We ran r²SCAN on La7AsN5 in Cmcm and found that its shortest La–N bond length is 2.38 Å and its shortest La–As bond length is 3.02 Å.
When Ba₈Sr₂Ca in C2/m is calculated with r²SCAN, the shortest Ba–Ca bond length is 4.23 Å, the Ba–Ba nearest-neighbor distance is 4.27 Å and the Sr–Sr nearest-neighbor distance is 4.29 Å.
We ran r²SCAN on Zr₂Cu₂SnSiAs₂ in P4̄m2 and found that its shortest Cu–As bond length is 2.51 Å, its shortest Sn–Si bond length is 2.67 Å and its shortest Zr–As bond length is 2.82 Å.
When K2TiF5 in Pnma is calculated with r2SCAN+U, the shortest Ti–F bond length is 1.91 Å and the shortest K–F bond length is 2.68 Å.